Calculated properties

Compound, System, Theory, Remark, Result
N vacancy with added H and F near the interface of Si3N4 on the polar faces of GaN, "1.2 Å deep in a-Si3N4 on Ga-face GaN (0001), interface 1", DFT-r2SCAN, one site in one model; not checked against measurements, binding energy (positive if bound) relative to a free H atom and a free F atom (Fermi level at the CBM of GaN) 7.86 eV
O vacancy with added H and F near the a-SiO2/a-InGaZnO4 interface, "z = 1.2 Å into amorphous InGaZnO4, with z = 0 at interface 2", HISS, one site in one model; includes a wider rearrangement of the stack; a lower structure may be missing; not checked against measurements, "E_bind (free H and F atom reference, >0 = bound), q = +2 in both initial and final states 8.46 eV; E_b relative to isolated H and F atoms (positive if bound), E_F at the valence-band maximum of a-InGaZnO4 8.46 eV; binding energy vs. free H + free F atoms (bound if > 0), Fermi energy at the centre of the a-InGaZnO4 gap 8.46 eV"
an O vacancy with added H and F near the interface of amorphous Al2O3 on β-Ga2O3(-201), 1.1 Å into the amorphous Al2O3 from interface 1, DFT-r2SCAN, one site in one model; its depth differs with its charge; not checked against measurements, binding energy (positive if bound) relative to a free H atom and a free F atom (Fermi level at the CBM of β-Ga2O3) 8.89 eV